Calculated properties

Q: What does r²SCAN give for BiGaGe₇O₁₈ (space group P-42₁m)?
A: The density ρ is 6.71 g/cm3, the ΔE vs. competing phases is 49 meV/atom and the energy of cohesion is 4.78 eV atom⁻¹.

Q: What does GGA-PBEsol give for Mg2Ir2B (space group Immm)?
A: The density ρ is 10.27 g/cm3, the ΔE vs. competing phases is -66 meV/atom and the DOS(E_F) is 0.24 per eV per atom.

Q: What does r²SCAN give for NaTa₂C₂F (space group P4/nmm)?
A: The density ρ is 10.21 g/cm3, the energy of cohesion is 6.83 eV atom⁻¹ and the DOS(E_F) is 0.174 per eV per atom.

In experiments on YAl (Cmcm), the density is 3.921 g/cm³ (X-ray density).
Task: estimate the r²SCAN result for YAl (space group Pm-3m).
Answer: density ρ 4.12 g/cm3, ΔE vs. competing phases 41 meV/atom, energy of cohesion 4.29 eV atom⁻¹ and DOS(E_F) 0.32 per eV per atom

Q: What does r²SCAN give for Al₂VO₄ (space group P4₁22)?
A: The density ρ is 4.21 g/cm3, the ΔE vs. competing phases is 36 meV/atom and the energy of cohesion is 6.31 eV atom⁻¹.

Task: estimate the r²SCAN result for TiW (space group Pm-3m).
Answer: density ρ 12.14 g/cm3, ΔE vs. competing phases 189 meV/atom, energy of cohesion 6.19 eV atom⁻¹ and DOS(E_F) 1.71 per eV per atom

Task: estimate the r²SCAN result for MgVSiO₄ (space group Imma).
Answer: density ρ 4.11 g/cm3, ΔE vs. competing phases 30 meV/atom and energy of cohesion 6.02 eV atom⁻¹

Q: What does r²SCAN give for Hf₃P (space group Cmcm)?
A: The density ρ is 12.30 g/cm3, the energy of cohesion is 6.47 eV atom⁻¹ and the DOS(E_F) is 0.527 per eV per atom.

Task: estimate the r²SCAN result for Ti₃In (space group Pm-3m).
Answer: density ρ 5.74 g/cm3, ΔE vs. competing phases -18 meV/atom, energy of cohesion 4.31 eV atom⁻¹ and DOS(E_F) 0.58 per eV per atom

Task: estimate the r²SCAN result for NaCdZnAlS₄ (space group I-4).
Answer: density ρ 3.29 g/cm3, ΔE vs. competing phases 25 meV/atom and energy of cohesion 3.51 eV atom⁻¹

Q: What does r2SCAN+rVV10 give for Mg₄HgAl₂Te₈ (space group I-4m2)?
A: The density ρ is 4.62 g/cm3, the ΔE vs. competing phases is 35 meV/atom and the energy of cohesion is 3.09 eV atom⁻¹.

Q: What does r²SCAN give for YHSe (space group P6₃/mmc)?
A: The density ρ is 5.59 g/cm3, the ΔE vs. competing phases is 27 meV/atom and the energy of cohesion is 4.63 eV atom⁻¹.

Task: estimate the r²SCAN result for Co20Al3B6 (space group Fm-3m).
Answer: density ρ 7.83 g/cm3, ΔE vs. competing phases 34 meV/atom, energy of cohesion 5.11 eV atom⁻¹ and DOS(E_F) 0.86 per eV per atom

Q: What does r²SCAN give for DyCo2SiB (space group P4/mmm)?
A: The density ρ is 8.12 g/cm3, the ΔE vs. competing phases is 63 meV/atom and the DOS(E_F) is 0.41 per eV per atom.

Task: estimate the r²SCAN result for Li₃Ga₂BTe₂S₄ (space group I-42d).
Answer: density ρ 3.64 g/cm3, ΔE vs. competing phases 80 meV/atom and energy of cohesion 3.63 eV atom⁻¹

Task: estimate the r²SCAN result for Hf₃Ti₃BeGe₂ (space group P-62m).
Answer: density ρ 8.93 g/cm3, ΔE vs. competing phases -2 meV/atom, energy of cohesion 5.51 eV atom⁻¹ and DOS(E_F) 0.81 per eV per atom

Q: What does r²SCAN give for PbGe₇O₁₆ (space group Cmmm)?
A: The density ρ is 6.82 g/cm3, the ΔE vs. competing phases is 50 meV/atom and the energy of cohesion is 4.81 eV atom⁻¹.

Experimentally, CoB (Pnma) has a density of 7.25 g/cm³ (291 K).
Q: What does r²SCAN give for CoB (space group I41/amd)?
A: The density ρ is 7.55 g/cm3, the energy of cohesion is 5.71 eV atom⁻¹ and the DOS(E_F) is 0.379 per eV per atom.

Q: What does r²SCAN give for IrPtBe₄ (space group F222)?
A: The density ρ is 11.44 g/cm3, the ΔE vs. competing phases is 21 meV/atom, the energy of cohesion is 5.28 eV atom⁻¹ and the DOS(E_F) is 0.23 per eV per atom.

Q: What does r²SCAN give for Fe₆Be₂N (space group Fm-3m)?
A: The density ρ is 6.43 g/cm3, the ΔE vs. competing phases is 369 meV/atom, the energy of cohesion is 4.48 eV atom⁻¹ and the DOS(E_F) is 0.45 per eV per atom.

Q: What does r²SCAN give for HoZrPt (space group P-62m)?
A: The density ρ is 11.08 g/cm3, the ΔE vs. competing phases is 59 meV/atom and the DOS(E_F) is 0.48 per eV per atom.

Task: estimate the r²SCAN result for Na₃CuTa₄O₁₂ (space group P-4m2).
Answer: density ρ 7.63 g/cm3, ΔE vs. competing phases 37 meV/atom and energy of cohesion 6.38 eV atom⁻¹

Task: estimate the r²SCAN result for MgTaOs2 (space group Fm-3m).
Answer: density ρ 15.89 g/cm3, ΔE vs. competing phases 82 meV/atom, energy of cohesion 6.71 eV atom⁻¹ and DOS(E_F) 0.75 per eV per atom

Q: What does r²SCAN give for ScHTe (space group P6₃/mmc)?
A: The density ρ is 5.70 g/cm3, the ΔE vs. competing phases is 60 meV/atom and the energy of cohesion is 3.89 eV atom⁻¹.

As measured, Zn2SiO4 (willemite, R-3) has a density of 3.9 g/cm³.
Task: estimate the r²SCAN result for spinel Zn₂SiO₄.
Answer: density ρ 5.48 g/cm3, ΔE vs. competing phases 100 meV/atom and energy of cohesion 4.87 eV atom⁻¹

Q: What does r²SCAN give for W2Co3Ge (space group P63/mmc)?
A: The density ρ is 13.87 g/cm3, the ΔE vs. competing phases is 72 meV/atom, the energy of cohesion is 5.63 eV atom⁻¹ and the DOS(E_F) is 0.90 per eV per atom.

Task: estimate the r²SCAN result for Ge2SiAs4 (space group I-4).
Answer: density ρ 4.90 g/cm3, ΔE vs. competing phases 66 meV/atom and energy of cohesion 3.43 eV atom⁻¹

When NbN (NaCl type, Fm-3m) is measured, the cohesive energy is 7.405 eV per atom. When NbN (phase not stated) is measured, the density is 8470 kg/m³.
Task: estimate the r²SCAN result for NbN (space group P-6m2).
Answer: density ρ 8.25 g/cm3, ΔE vs. competing phases 11 meV/atom, energy of cohesion 6.94 eV atom⁻¹ and DOS(E_F) 0.15 per eV per atom

Task: estimate the GGA-PBEsol result for Sc₆Hg₂N (space group Fm-3m).
Answer: density ρ 6.64 g/cm3, ΔE vs. competing phases 21 meV/atom and DOS(E_F) 0.88 per eV per atom

Task: estimate the r²SCAN result for Cd2In3Sn3O12 (space group I213).
Answer: density ρ 6.99 g/cm3, ΔE vs. competing phases 54 meV/atom, energy of cohesion 4.34 eV atom⁻¹ and DOS(E_F) 0.05 per eV per atom

Task: estimate the r²SCAN result for Na₃LuF₆ (space group R3).
Answer: density ρ 4.21 g/cm3, ΔE vs. competing phases 36 meV/atom and energy of cohesion 4.80 eV atom⁻¹

Task: estimate the r²SCAN result for TiTaV3Al2C3 (space group R3m).
Answer: density ρ 6.49 g/cm3, ΔE vs. competing phases 25 meV/atom, energy of cohesion 6.33 eV atom⁻¹ and DOS(E_F) 0.41 per eV per atom